Calculated properties

Q: What does LAK on r²SCAN geometries give for an O atom (bonded to 2 Ga and 2 Zn at 1.87 to 2.11 Å) in amorphous InGaZnO4 generated with a cooling rate of 3 K/ps (quenched sample no. 1, free of defects) (remark: such values missed their lab check; a learned potential made the glass)?
A: The C_Q(¹⁷O) is 4.68 MHz.

Q: What does LAK on r²SCAN geometries give for an O atom (bonded to 1 In and 3 Zn; to 1 In and 4 Zn without the defect; 3.95 Å from the defect) at interstitial H (charge +1; as a hydroxyl; nearest metals Zn at 2.4 Å, In at 2.5 Å, Zn at 2.6 Å, In at 2.7 Å and Zn at 2.7 Å) in non-crystalline In-Zn oxide of metal composition In:Zn = 1:1 (remark: such values missed their lab check; a learned potential made the glass; includes a lasting rearrangement of the glass)?
A: The C_Q(¹⁷O) is 1.32 MHz.

Q: What does HSE06 on r²SCAN geometries give for an O atom (bonded to 2 Ga and 2 Zn; 2.93 Å from the defect) at an O vacancy holding one H (charge +1; as H on metal; the missing O was bonded to 2 Ga and 2 Zn; nearest metals Ga at 1.7 Å, Zn at 2.5 Å, Zn at 2.7 Å, Zn at 3.4 Å and Ga at 3.6 Å) in amorphous Ga-Zn oxide (Ga:Zn = 1:2) (remark: such values missed their lab check; a learned potential made the glass; includes a lasting rearrangement of the glass)?
A: The C_Q(¹⁷O) is 2.84 MHz.

Task: estimate the r²SCAN result for an O atom (bonded to 3 In; 3.91 Å from the defect) at interstitial H (charge -1; as a hydroxyl; nearest metals In at 2.4 Å, In at 2.5 Å, In at 2.9 Å, Ga at 2.9 Å and Ga at 3.3 Å) in amorphous indium gallium zinc oxide with an atomic ratio of In:Ga:Zn = 3:1:1 (remark: such values missed their lab check; a learned potential made the glass; metals trap two of the electrons, and in HSE06 such forms are almost never as stable as charge +1).
Answer: C_Q(¹⁷O) 4.13 MHz and EFG asymmetry parameter η 0.40

Q: What does r²SCAN give for an O atom (of a hydroxyl; neighbours Ga at 1.94 Å (which has 5 O); H at 0.971 Å; 0.97 Å from the defect) at interstitial H (charge -1; as a hydroxyl; nearest metals Ga at 2.6 Å, Ga at 2.6 Å, Ga at 2.8 Å, Ga at 2.9 Å and Ga at 3.1 Å) in amorphous Ga2O3 (remark: such values missed their lab check; a learned potential made the glass; metals trap two of the electrons, and in HSE06 such forms are almost never as stable as charge +1; includes a lasting rearrangement of the glass; the sign means little, as η is near 1)?
A: The C_Q(¹⁷O) is -6.46 MHz and the EFG asymmetry parameter η is 0.89.

Task: estimate the HSE06 on r²SCAN geometries result for an O atom (bonded to 1 In, 1 Ga and 1 Zn; 2.92 Å from the defect) at an O vacancy (charge 0; the missing O was bonded to 2 In, 1 Ga and 1 Zn; nearest metals In at 1.9 Å, In at 2.2 Å, Ga at 2.4 Å, Zn at 3.0 Å and Zn at 3.4 Å) in amorphous In-Ga-Zn oxide (In:Ga:Zn = 2:1:3) (remark: such values missed their lab check; a learned potential made the glass; includes a lasting rearrangement of the glass).
Answer: C_Q(¹⁷O) 4.70 MHz

Task: estimate the HSE06 on r²SCAN geometries result for an O atom (of a hydroxyl; neighbours Ga at 1.84 Å (which has 4 O), In at 2.12 Å (5 O); H at 1.018 Å; 1.02 Å from the defect) at interstitial H (charge -1; as a hydroxyl; nearest metals Ga at 2.4 Å, Zn at 2.5 Å, In at 2.6 Å, Zn at 2.7 Å and Ga at 3.1 Å) in amorphous indium gallium zinc oxide with an atomic ratio of In:Ga:Zn = 2:1:1 (remark: such values missed their lab check; a learned potential made the glass; metals trap two of the electrons, and in HSE06 such forms are almost never as stable as charge +1; includes a lasting rearrangement of the glass).
Answer: C_Q(¹⁷O) 5.45 MHz and EFG asymmetry parameter η 0.31

Q: What does LAK on r²SCAN geometries give for an O atom (bonded to 2 In and 1 Ga; 3.60 Å from the defect) at interstitial H (charge -1; as a hydroxyl; nearest metals Ga at 2.4 Å, In at 2.6 Å, Ga at 2.9 Å, Ga at 3.0 Å and Ga at 3.1 Å) in non-crystalline In-Ga oxide of metal composition In:Ga = 1:1 (remark: such values missed their lab check; a learned potential made the glass; metals trap two of the electrons, and in HSE06 such forms are almost never as stable as charge +1; includes a lasting rearrangement of the glass)?
A: The C_Q(¹⁷O) is 3.88 MHz.

Task: estimate the LAK on r²SCAN geometries result for an O atom (bonded to 2 In and 2 Ga; 2.63 Å from the defect) at interstitial H (charge -1; as H on metal; nearest metals In at 1.8 Å, In at 1.9 Å, Ga at 2.8 Å, Ga at 3.2 Å and In at 3.5 Å) in non-crystalline In-Ga oxide of metal composition In:Ga = 3:1 (remark: such values missed their lab check; a learned potential made the glass; usually not the lowest form at this charge).
Answer: C_Q(¹⁷O) 2.80 MHz

Task: estimate the HSE06 on r²SCAN geometries result for an O atom (bonded to 3 Ga; 2.96 Å from the defect) at interstitial H (charge -1; as a hydroxyl; nearest metals Zn at 2.5 Å, Zn at 2.5 Å, Zn at 2.5 Å, Ga at 3.2 Å and Ga at 3.2 Å) in amorphous indium gallium zinc oxide with an atomic ratio of In:Ga:Zn = 1:2:1 (remark: such values missed their lab check; a learned potential made the glass; metals trap two of the electrons, and in HSE06 such forms are almost never as stable as charge +1; includes a lasting rearrangement of the glass).
Answer: C_Q(¹⁷O) 5.83 MHz

Task: estimate the LAK on r²SCAN geometries result for an O atom (bonded to 1 In, 1 Ga and 1 Zn; 2.75 Å from the defect) at an O vacancy holding one H (charge -1; as H on metal; the missing O was bonded to 3 In and 1 Zn; nearest metals In at 1.9 Å, In at 2.2 Å, In at 2.2 Å, In at 2.4 Å and Zn at 2.9 Å) in amorphous indium gallium zinc oxide with an atomic ratio of In:Ga:Zn = 4:2:3 (remark: such values missed their lab check; a learned potential made the glass; it may ionize in a larger cell; metals trap two of the electrons, and in HSE06 such forms are almost never as stable as charge +1).
Answer: C_Q(¹⁷O) 4.40 MHz

Task: estimate the LAK on r²SCAN geometries result for an O atom (bonded to 1 In and 3 Zn at 1.95 to 2.10 Å) in amorphous indium gallium zinc oxide with an atomic ratio of In:Ga:Zn = 1:3:2 (quenched sample no. 1, free of defects) (remark: such values missed their lab check; a learned potential made the glass).
Answer: C_Q(¹⁷O) 2.94 MHz

Task: estimate the r²SCAN result for an O atom (bonded to 1 In, 1 Ga and 2 Zn; to 2 In and 2 Zn without the defect; 3.64 Å from the defect) at an O vacancy holding two H (charge 0; as two H on metals; the missing O was bonded to 2 In and 1 Ga; nearest metals In at 1.8 Å, Ga at 2.1 Å, In at 2.4 Å, Ga at 3.1 Å and Zn at 3.4 Å) in amorphous In-Ga-Zn oxide (In:Ga:Zn = 3:1:2) (remark: such values missed their lab check; a learned potential made the glass; includes a lasting rearrangement of the glass).
Answer: C_Q(¹⁷O) 2.96 MHz and EFG asymmetry parameter η 0.65

Task: estimate the LAK on r²SCAN geometries result for an O atom (bonded to 3 Ga; 3.27 Å from the defect) at interstitial H (charge +1; as a hydroxyl; nearest metals Ga at 2.4 Å, Zn at 2.6 Å, In at 2.7 Å, Ga at 2.8 Å and In at 2.9 Å) in amorphous In-Ga-Zn oxide (In:Ga:Zn = 2:2:1) (remark: such values missed their lab check; a learned potential made the glass).
Answer: C_Q(¹⁷O) 4.50 MHz

Q: What does r²SCAN give for an O atom (bonded to 1 In and 3 Zn at 1.93 to 2.26 Å) in non-crystalline In-Zn oxide of metal composition In:Zn = 1:3 (quenched sample no. 1, free of defects) (remark: such values missed their lab check; a learned potential made the glass)?
A: The C_Q(¹⁷O) is 3.15 MHz and the EFG asymmetry parameter η is 0.62.

Task: estimate the HSE06 on r²SCAN geometries result for an O atom (bonded to 3 In; 3.66 Å from the defect) at an O vacancy holding one H (charge +1; as H on metal; the missing O was bonded to 4 In and 1 Zn; nearest metals Zn at 1.9 Å, In at 2.4 Å, In at 2.6 Å, In at 2.8 Å and In at 2.8 Å) in non-crystalline In-Zn oxide of metal composition In:Zn = 5:1 (remark: such values missed their lab check; a learned potential made the glass).
Answer: C_Q(¹⁷O) 5.97 MHz